| compound | functional | remark | result |
|---|---|---|---|
| silylation channel of the gas-phase WF₆ + Si₂Cl₆ reaction leading to W(SiCl₃)F₅ + SiCl₃F | PW6B95-D3(BJ)//ωB97X-D3(BJ) | not checked against measurements | H(products) − H(reactants) at 298 K 22.7 kJ/mol |
| reaction N2* → 2 N* on Ni/Si-terminated NiSi(010) (axes b < a < c) | r2SCAN+rVV10//rev-vdW-DF2 | the same calculation in rev-vdW-DF2 missed its lab check; a much lower path may exist | activation energy (Ea) relative to the adsorbed reactant state 1.58 eV; transition-state energy relative to the gas-phase reactant 1.17 eV |